First-principles data

1. Hf2CSi (Pmmn), at 3 GPa: MACE-MPA-0 (machine-learned potential) V/N 15.3 A^3/atom
2. InCu (Pm-3m): DFT (r2SCAN) D_calc 8.697 g/cm³, mean nearest-neighbour (NN) spacing 2.807 Å, unit cell dimension a 3.241 Å, d_min(Cu–any atom) 2.807 Å